Q: What does r2SCAN ΔSCF on r2SCAN+rVV10 geometries give for a Cl atom (bonded to Mo, and to Ta of the surface; Cl-Mo 2.44 Å, Cl-surface Ta 2.41 Å; one of 2 alike) of intact adsorbed MoCl5 on distorted cubic TaN(100) without adsorbates (coverage 0.65 per nm²) (remark: not checked against measurements; the thin slab distorts; the surface is metastable, as it has a lower form; may be in another magnetic state; the slab is probably too thin, so it may be 0.4 eV off)?
A: The BE(Cl 2p3/2) + Φ(adsorbate-free surface) − BE(Cl 2p3/2, Cl bonded to H in HCl gas) is -4.91 eV, the Cl 2p3/2 BE shift, initial-state part (adsorbate-free surface WF added, reference: Cl bonded to H in gas-phase HCl) is -0.86 eV and the Cl 2p3/2 BE shift due to final-state effects, referenced to Cl bound to H in HCl vapor (WF of the adsorbate-free surface added to the BE) is -4.05 eV.

Task: estimate the PBEsol ΔSCF on r2SCAN+rVV10 geometries result for a Cl atom (in Cl2MoO; bonded to Mo) of reacted MoOCl4 (split into Cl2MoO (on Co and Si), Cl (on Si) and Cl (on Co and Si)) on bare CoSi2(111), ending in a Si-Co-Si trilayer (coverage 0.91 per nm²) (remark: not checked against measurements; other products may be lower).
Answer: BE(Cl 2p3/2) + Φ(adsorbate-free surface) − BE(Cl 2p3/2, Cl bonded to Mo in MoOCl$_{4}$ gas) -2.72 eV

Task: estimate the PBEsol ΔSCF on r2SCAN+rVV10 geometries result for a Cl atom (in Cl3Si; bonded to Si, and to Hf of the surface; Cl-Si 2.15 Å, Cl-surface Hf 2.93 Å) of the adsorbed product of the step SiCl3* → SiCl2* + Cl* (earlier: Si2Cl6 dissociates at its bond to SiCl3; SiCl3 = trichlorosilyl) on bare, unpassivated ($\bar{1}$11) surface of the monoclinic polymorph of HfO$_{2}$ (coverage 0.76 per nm²) (remark: not checked against measurements; the product may have lower forms).
Answer: Cl 2p3/2 core-level shift (CLS) from the line of Cl bound to Si in gas-phase Si$_{2}$Cl$_{6}$ -2.19 eV

Task: estimate the HSE06 ΔSCF on r2SCAN+rVV10 geometries result for a Cl atom (in ClH2Si; bonded to Si; accepting 2 H bonds from O) of reacted SiH2Cl2 (split into ClH2Si (on O) and Cl (with no bond to the surface)) on AlN(0001) with OH (θ = 3/4) and H$_{2}$O (θ = 1/4) coadsorbed on separate top-layer Al atoms (coverage 1.00 per nm²) (remark: not checked against measurements; the slab has an unscreened polarization field; the surface is metastable, as it has a lower form; other products may be lower).
Answer: Cl 2p3/2 core-level shift (CLS) from the line of Cl bound to Si in gas-phase SiH$_{2}$Cl$_{2}$ -2.11 eV

Task: estimate the PBEsol ΔSCF on r2SCAN+rVV10 geometries result for a Cl atom (bonded to Ta; Cl-Ta 2.32 Å; one of 4 alike) of intact adsorbed TaCl5 on α-cristobalite SiO$_{2}$(101) surface with 2.4 OSi(CH3)3 and 2.4 OH groups per nm² (coverage 0.61 per nm²) (remark: not checked against measurements; one of several forms of this termination).
Answer: Cl 2p3/2 core-level shift vs. the mean of the 5 Cl atoms bonded to Ta in gas-phase TaCl$_{5}$ -2.07 eV

Task: estimate the PBEsol ΔSCF on r2SCAN+rVV10 geometries result for a Cl atom (bonded to Al, and to Ti of the surface) of intact adsorbed AlMe2Cl on bare anatase TiO2(101) (coverage 0.86 per nm²) (remark: not checked against measurements).
Answer: Cl 2p3/2 core-electron binding-energy shift relative to molecular dimethylaluminium chloride in the gas phase, Cl bound to Al -1.38 eV

Q: What does r2SCAN ΔSCF on r2SCAN+rVV10 geometries give for a Cl atom (bonded to Ga of the surface; accepting an H bond from O) of reacted SiMe3Cl (split into C3H10OSi (with OH from the slab, with no bond to the surface) and Cl (on Ga)) on GaN(0001) with OH (θ = 3/4) and H$_{2}$O (θ = 1/4) coadsorbed on separate top-layer Ga atoms (coverage 0.95 per nm²) (remark: not checked against measurements; the slab has an unscreened polarization field; the surface is metastable, as it has a lower form; other products may be lower)?
A: The core-level shift (CLS) of Cl 2p3/2 with respect to Cl bound to Si in the free chlorotrimethylsilane molecule is -1.80 eV, the initial-state part of the Cl 2p3/2 shift (relative to Cl bonded to Si in gaseous SiMe3Cl) is -0.07 eV and the final-state (screening) part of the Cl 2p3/2 shift (relative to Cl bonded to Si in gaseous SiMe3Cl) is -1.73 eV.